| Crystal | Space group | System | Method | Remark | Result |
|---|---|---|---|---|---|
| CoPd3GeSi3 | Pm | - | revPBE | doubtful: it includes the strain energy of another functional's geometry | ΔH$_f$ -0.45 eV per atom |
| Hf2Cr3CN4 | R-3m | - | SevenNet-l3i5 (machine-learned potential) | without LO-TO splitting | maximum zone-center phonon frequency (no LO-TO splitting) 715 cm^-1 |
| PtCoB$_2$ | P2$_1$/m, No. 11 | - | PBEsol | - | electronic density of states near the Fermi level (within about 0.2 eV) 0.505 states/eV per atom |
| B2 AuMg | - | uniaxial [001] strain of +3.6% | PBE | doubtful | total energy per atom referenced to zero strain 3.333 meV atom⁻¹ |
| ordered Cs$_{0.5}$Li$_{1.5}$S | P$\bar{3}$m1, No. 164 | under biaxial strain of -1% in the (0001) plane | r²SCAN+SOC | - | directional harmonic mean hole mass ⟨1/m$_h$*⟩⁻¹ 2.616 mₑ |
| ordered W$_{0.25}$Mo$_{0.75}$N | C2/m, No. 12 | under biaxial strain of -0.75% in the (001) plane | PET-OMAD-S (machine-learned potential) | - | mean atomic volume 9.7 Å³ per atom |
| ZnCd$_2$WN$_4$ | Pc, No. 7 | under biaxial strain of -0.75% in the (001) plane | PBE | - | directional harmonic mean hole mass ⟨1/m$_h$*⟩⁻¹ 1.334 mₑ |
| Hf4S5TeSe2 | Cm | - | PET-MAD-S 1.6 (machine-learned potential) | without LO-TO splitting | maximum zone-center phonon frequency (no LO-TO splitting) 316 cm^-1 |